Calculated properties

When β-triboron silicide is calculated with DFT (r2SCAN), the incompressibility is 163 GPa.

When KZr2Te6 in Amm2 is calculated with r²SCAN+rVV10, the calculated band-gap energy is 0.00 eV.

When CoRu3In in Cm, #8 is calculated with DFT (r2SCAN), the maximum magnetic moment on an individual atom is 1.66 μB, the μ_0M_s is 0.00 T, the Fermi-level spin polarization magnitude is 0.00 % and the ferromagnetic stabilization energy relative to the lowest competing magnetic order is -19 meV per magnetic atom.

We ran r²SCAN+rVV10 on Sc2TiO5 in C2/m, #12 and found that its ΔHf is -3.68 eV/atom.

We ran DFT (r2SCAN) on OsZn15Sn16As24N8 in P1, #1 and found that its total magnetic moment per atom is 0.00 Bohr magnetons per atom.

When CaY3 in P-6m2, #187 is calculated with r²SCAN+rVV10, the Wulff shape elongation is 1, the equilibrium morphology flatness is 1.11, the Wulff area ratio A_{hkl}/A_total for the dominant form is 40 %, the mean specific surface energy of the Wulff polyhedron is 0.951 J m-2, the formation energy E_f of 5 nm NPs is 0.303 eV/atom and the sphericity of the Wulff shape is 0.95.

We ran DFT (r2SCAN) on Dy3Sc2S7 in C2/m, #12 and found that its mass density is 5.25 g/cm³, its energy relative to competing phases is 7 meV/atom and its DOS at the Fermi level is 0.11 per eV per atom.

When alpha-copper(II) orthovanadate is calculated with DFT (r2SCAN), the shear modulus is 34 GPa and the Young's modulus (Y) is 87 GPa.

When La4IrTe3 in Cmmm, #65 is calculated with r²SCAN+rVV10, the incompressibility is 54 GPa.

When Sr3In2P4 in Pnnm, #58 is calculated with r²SCAN+rVV10, the incompressibility is 49 GPa.

We ran a hydrogen-like model (on r²SCAN's band mass) on substitutional Sb on the Ge site in rutile germanium(IV) oxide in P42/mnm, #136 (remark: a hydrogen-like estimate) and found that its donor level below the CBM is 0.02 eV and its energy separation between the deepest defect level and the nearest band edge is 0.02 eV.

We ran HSE06, as a correction to r²SCAN+rVV10 on the (001) surface of NaZnAs in P4/nmm (against: CdTe) and found that its ionisation energy calculated with HSE06 is 2.65 eV and its HSE06 electron affinity is 1.35 eV.

When RbPbBr3 (rubidium tribromoplumbate) in Pnma, #62 is calculated with the study of doping limits (r²SCAN+rVV10, against HSE06's band edges), the VBM-referenced Fermi energy at the hole-doping limit is 0.02 eV.

When Bi2MgTiO6 (bismuth magnesium titanate) in Pc, #7 is calculated with r²SCAN+rVV10, the ΔHf is -2.31 eV/atom.

When AgCd2AlS4 in I-42m is calculated with the study of doping limits (r²SCAN, against HSE06's band edges), the E_CBM − E_pin for n-type doping is 0.42 eV and the VBM-referenced Fermi energy at the hole-doping limit is 0.74 eV.

When BaScNi4P4 in P4/mmm is calculated with DFT (r2SCAN), the mass density is 5.78 g/cm³, the energy relative to competing phases is 27 meV/atom, the atomisation energy per atom is 4.76 eV/atom and the DOS at the Fermi level is 0.56 per eV per atom.